First-principles data

formula & symmetry & system & method & remark & result \\
\hline
Ga6In2As7Sb & Cm & - & PET-OMAD-S (machine-learned potential) & - & incompressibility 57 GPa \\
Bi₂Pt₂HfMg & Fdd2, #43 & - & DFT (PBEsol) & - & average DOS within approximately ±0.4 eV of the Fermi level 0.147 states/eV per atom \\
Ti6Fe4AlIn & I4/mmm & - & PBEsol+DMFT & - & maximum PM-phase persistent d-shell moment 0.169 μB; largest instantaneous d-shell moment m_inst 1.686 μB; quasiparticle mass renormalization 1.233 \\
(101̄0) NbTaN surface & P3̄m1, #164 & film thickness 10.7 Å & r2SCAN meta-GGA & - & γ_surf 3.12 J/m² \\
Cd₂OS & Pnma, #62 & neutral Cd self-interstitial, 32-site supercell & r2SCAN+D4 & - & total magnetic moment per cell 0.000 μB; maximum spin magnetic moment on a single atom 0.000 μB \\
VMo & Pm-3m & - & r2SCAN+rVV10 & - & average DOS within approximately ±0.2 eV of the Fermi level 0.681 states/eV per atom; average Fermi velocity 6.656 10⁵ m/s \\
Cu₂Al₂Rh & P4/m, #83 & - & HSE06 hybrid DFT & doubtful: it includes the strain energy of another functional's geometry & formation energy -0.51 eV atom⁻¹ \\
Ir₂Ta & I4₁/amd, #141 & - & vdW-DF-cx & - & average DOS within approximately ±0.4 eV of the Fermi level 0.513 states/eV per atom \\
(110) SnTaTi₂ surface & P4/mmm, #123 & film thickness 9.6 Å & WC & doubtful: it includes the strain energy of another functional's geometry & γ_surf 1.81 J/m² \\
Pd₈CoMn₂ & C2/m, #12 & - & MACE-MPA-0 (machine-learned potential) & - & polycrystalline shear modulus in the Voigt-Reuss-Hill approximation 53.36 GPa; VRH-averaged elastic modulus E 142.8 GPa; maximum zone-centre vibrational frequency of the computational cell 202.8 cm⁻¹; ν_H 0.338; longitudinal sound velocity v_l (polycrystalline) 4.604 km s⁻¹; polycrystalline transverse sound velocity 2.278 km s⁻¹ \\
InPd₂ & Pnma, #62 & Pd-site Au (site 1 of 2), 1 in every 16 substituted & HSE06 hybrid DFT & - & substitution energy E_sub 0.53 eV \\
Co3Si & I4/mmm & (100) surface, 5.3 Å film & BLYP & doubtful: it includes the strain energy of another functional's geometry & γ_surf 1.83 J/m² \\